Calculated properties

BaCaZnP2 (space group Cmc21), Fe on Zn's site, in the growth that favours it most / r2SCAN+rVV10 with HSE06 band edges / formation energy with Fermi level at valence band top (charge +3): 0.90 eV / formation energy with Fermi level at valence band top (charge +2): 0.29 eV / formation energy with Fermi level at valence band top (charge +1): 0.07 eV / formation energy with Fermi level at valence band top (charge 0): 0.58 eV / formation energy with Fermi level at valence band top (charge -1): 1.70 eV / formation energy with Fermi level at valence band top (charge -2): 3.60 eV
rock-salt PbTe (space group Fm-3m, cubic), lanthanum-for-lead substitution, growth conditions most conducive to defect formation / r2SCAN+rVV10 with HSE06 band edges (remark: further charges may be stable) / formation energy with Fermi level at valence band top (charge +1): -0.63 eV / formation energy with Fermi level at valence band top (charge 0): 0.52 eV
ZnGa4As4S (space group R3m), Ga on Zn's site, in the growth that favours it most / r2SCAN with HSE06 band edges (remark: further charges may be stable) / formation energy with Fermi level at valence band top (charge +1): -0.25 eV / formation energy with Fermi level at valence band top (charge -1): 2.17 eV
monoclinic ScSr2SbO6, oxygen vacancy, Wyckoff site 4e at 0.31, 0.23, 0.03, growth conditions giving the lowest defect formation energy / r2SCAN with HSE06 band edges (remark: further charges may be stable) / formation energy with Fermi level at valence band top (charge +2): -3.78 eV / formation energy with Fermi level at valence band top (charge +1): -1.19 eV / formation energy with Fermi level at valence band top (charge 0): 1.44 eV
monoclinic HgCu2SiTeS3 (space group Cm, monoclinic), sulfur-on-tellurium antisite defect, growth conditions most conducive to defect formation / r2SCAN with HSE06 band edges (remark: Its formation energy is below zero at every Fermi level, so either the crystal takes up this defect in bulk, or a competing phase that would limit it isn't listed) / formation energy with Fermi level at valence band top (charge 0): -0.16 eV
tetragonal ordered CdTe0.2S0.8 (space group I-4m2, tetragonal), sulfur vacancy, 4f site at (0, 0.5, 0.64), at the chemical potential limit giving the lowest defect formation energy / r2SCAN+rVV10 with HSE06 band edges / formation energy with Fermi level at valence band top (charge +2): 0.26 eV / formation energy with Fermi level at valence band top (charge +1): 1.28 eV / formation energy with Fermi level at valence band top (charge 0): 1.29 eV / formation energy with Fermi level at valence band top (charge -1): 2.94 eV / formation energy with Fermi level at valence band top (charge -2): 4.63 eV
MgZnSe2 (space group Pmc21), Al on Mg's site, in the growth that favours it most / r2SCAN+rVV10 with HSE06 band edges / formation energy with Fermi level at valence band top (charge +1): -1.86 eV / formation energy with Fermi level at valence band top (charge 0): 1.10 eV / formation energy with Fermi level at valence band top (charge -1): 4.49 eV
monoclinic SnHgCu2Te2Se2 (space group C2, monoclinic), hydrogen interstitial, growth conditions most conducive to defect formation / r2SCAN+rVV10 with HSE06 band edges / formation energy with Fermi level at valence band top (charge +1): 1.21 eV / formation energy with Fermi level at valence band top (charge 0): 1.58 eV / formation energy with Fermi level at valence band top (charge -1): 2.34 eV